Calculated properties

PBEsol on HSE06 geometries run on GaN, pair made of a Fe-for-Ga substitution and a Cd-for-Ga substitution, charge 0, spin 2, about C1 symmetry, nucleus: Ga with 4 N at 1.93 to 1.96 Å, 3.23 Å from the atom with the most spin finished: nuclear quadrupole coupling constant (NQCC) of gallium-69 = 13.9 MHz, atomic spin population (Voronoi partitioning) = 0.019 electrons